{"formula": "silver indium aluminum fluoride AgIn2AlF6", "sg": "Fm-3m", "xc": "DFT (LDA)", "C11 [GPa]": 115.6, "C12 [GPa]": 56.55, "C44 [GPa]": -12.04, "max. Γ phonon freq. (computed cell) [cm^-1]": 602.5}
{"formula": "scandium tantalum tin germanide Sc4Ta4Sn3Ge", "sg": "I4mm", "xc": "DFT-PBEsol", "remark": "doubtful: the cell is unstable against strain in DFT", "C11 [GPa]": 253.1, "C12 [GPa]": 20.66, "C13 [GPa]": 70.97, "C33 [GPa]": 219.8, "C44 [GPa]": 45.63}
{"formula": "Sb4AlNAs4", "sg": "I-4", "xc": "MACE-MPA-0 (machine-learned potential)", "remark": "doubtful: it relaxed to a cell whose proportions differ from the given one's by over 8%", "C11 [GPa]": 38.03, "C12 [GPa]": 27.22, "C13 [GPa]": 37.10, "C33 [GPa]": 76.90, "C44 [GPa]": -5.27}
{"formula": "tin silver antimonide SnAgSb", "sg": "P4/nmm", "xc": "PET-OMat-S (machine-learned potential)", "C11 [GPa]": 56.75, "C12 [GPa]": 35.31, "C13 [GPa]": 42.57, "C33 [GPa]": 64.79, "C44 [GPa]": -3.93}
{"formula": "MgPd2Ag intermetallic", "sg": "Fm-3m", "xc": "EAM (force field)", "C11 [GPa]": 113.6, "C12 [GPa]": 120.0, "C44 [GPa]": 70.15}
{"formula": "Ti2MoZn3", "sg": "P4/mmm", "xc": "SevenNet-0 (machine-learned potential)", "C11 [GPa]": 129.0, "C12 [GPa]": 159.5, "C13 [GPa]": 120.2, "C33 [GPa]": 192.6, "C44 [GPa]": 45.34}
{"formula": "LaPdGeO", "sg": "P4/nmm", "xc": "MACE-MPA-0 (machine-learned potential)", "remark": "doubtful: it relaxed to a cell whose proportions differ from the given one's by over 8%", "C11 [GPa]": 110.8, "C12 [GPa]": 72.80, "C13 [GPa]": 91.95, "C33 [GPa]": 154.2, "C44 [GPa]": -30.57}
{"formula": "Ga4AlN2Sb3", "sg": "R3m", "xc": "PET-MAD-S 1.6 (machine-learned potential)", "C11 [GPa]": 49.29, "C12 [GPa]": 75.14, "C13 [GPa]": 48.16, "C33 [GPa]": 138.5, "C44 [GPa]": 26.70}
{"formula": "Zr2NbRh intermetallic", "sg": "P4/mmm", "xc": "DFT-PBEsol", "remark": "doubtful: the cell is unstable against strain in DFT", "C11 [GPa]": 172.7, "C12 [GPa]": 188.7, "C13 [GPa]": 113.2, "C33 [GPa]": 207.8, "C44 [GPa]": 62.31}
{"formula": "SrSnF6", "sg": "R-3m", "xc": "SevenNet-0 (machine-learned potential)", "remark": "doubtful: the cell is unstable against strain in DFT", "C11 [GPa]": 55.93, "C12 [GPa]": 76.06, "C13 [GPa]": 37.89, "C33 [GPa]": 104.8, "C44 [GPa]": 7.37}
{"formula": "barium titanium fluoride BaTiF6", "sg": "Fm-3m", "xc": "PET-MAD-S 1.6 (machine-learned potential)", "C11 [GPa]": 106.1, "C12 [GPa]": 19.80, "C44 [GPa]": -0.24}
{"formula": "potassium sodium sulfide K3NaS2", "sg": "P-4m2", "xc": "SevenNet-0 (machine-learned potential)", "C11 [GPa]": 29.40, "C12 [GPa]": 21.00, "C13 [GPa]": 12.80, "C33 [GPa]": 35.09, "C44 [GPa]": -1.27}
{"formula": "BaIrCl6", "sg": "R-3m", "xc": "SevenNet-0 (machine-learned potential)", "C11 [GPa]": 11.81, "C12 [GPa]": 13.67, "C13 [GPa]": 19.38, "C33 [GPa]": 65.95, "C44 [GPa]": 12.17}
{"formula": "Fe3SnAl2", "sg": "P4/mmm", "xc": "HSE03", "remark": "doubtful", "C11 [GPa]": 102.0, "C12 [GPa]": 83.89, "C13 [GPa]": 54.08, "C33 [GPa]": 77.18, "C44 [GPa]": -193.2}
{"formula": "yttrium vanadium selenide YVSe4", "sg": "I4_1/a", "xc": "PET-OMAD-S (machine-learned potential)", "remark": "doubtful: the cell is unstable against strain in DFT", "C11 [GPa]": 89.49, "C12 [GPa]": 55.97, "C13 [GPa]": 49.88, "C33 [GPa]": 85.78, "C44 [GPa]": 10.40}
{"formula": "palladium tin fluoride PdSnF6", "sg": "R-3m", "xc": "DFT-PBEsol", "remark": "doubtful: the cell is unstable against strain in DFT", "C11 [GPa]": 40.31, "C12 [GPa]": 75.18, "C13 [GPa]": 53.44, "C33 [GPa]": 147.3, "C44 [GPa]": 22.33}
{"formula": "YAuOS", "sg": "R-3m", "xc": "DFT-PBEsol", "remark": "doubtful: the cell is unstable against strain in DFT", "C11 [GPa]": 140.3, "C12 [GPa]": 122.4, "C13 [GPa]": 101.5, "C33 [GPa]": 139.0, "C44 [GPa]": -28.18}
{"formula": "Ge2ZnS2Te", "sg": "P3m1", "xc": "DFT-PBEsol", "remark": "doubtful: the cell is unstable against strain in DFT", "C11 [GPa]": 80.44, "C12 [GPa]": 43.54, "C13 [GPa]": 14.85, "C33 [GPa]": 28.99, "C44 [GPa]": -19.54}
{"formula": "AgCu", "sg": "P63/mmc", "xc": "DFT-PBEsol", "remark": "doubtful: the cell is unstable against strain in DFT", "C11 [GPa]": 94.59, "C12 [GPa]": 134.4, "C13 [GPa]": 80.75, "C33 [GPa]": 158.4, "C44 [GPa]": 38.52}
{"formula": "W3MoRu2 intermetallic", "sg": "P4/mmm", "xc": "DFT-HSE06", "remark": "doubtful: the cell is unstable against strain in DFT", "C11 [GPa]": 257.9, "C12 [GPa]": 435.7, "C13 [GPa]": 258.9, "C33 [GPa]": 455.5, "C44 [GPa]": 153.7}
{"formula": "Zr2AuAl2 intermetallic", "sg": "P4/mbm", "xc": "EAM (force field)", "C11 [GPa]": 53.61, "C12 [GPa]": 146.0, "C13 [GPa]": 97.54, "C33 [GPa]": 107.5, "C44 [GPa]": 28.40}
{"formula": "Pb2HgSTe2", "sg": "P-3m1", "xc": "PET-OMat-S (machine-learned potential)", "C11 [GPa]": 45.05, "C12 [GPa]": 55.17, "C13 [GPa]": 35.08, "C33 [GPa]": 58.17, "C44 [GPa]": -20.35}
{"formula": "AuNiIn", "sg": "F-43m", "xc": "PET-OMat-S (machine-learned potential)", "C11 [GPa]": 80.15, "C12 [GPa]": 99.83, "C44 [GPa]": -13.84}
{"formula": "Rb3PTe4", "sg": "I-43m", "xc": "SevenNet-l3i5 (machine-learned potential)", "C11 [GPa]": 14.50, "C12 [GPa]": 6.10, "C44 [GPa]": -1.29}